When a W interstitial in GaN (total spin moment of 1 μB in the +3 charge state and 2 μB in the +2 charge state, with a metastable structure in the +3 charge state) is calculated with r2SCAN + one-dimensional multiphonon theory with HSE06 coupling (remark: the carrier changes its orbital on the way; from an extrapolated curve; the repulsion is overstated; depends on where the coupling is taken; such values missed their lab check badly, and real capture can be far faster), the direct multiphonon hole capture cross-section at 300 K, charge state +2 is 2.6e-20 cm².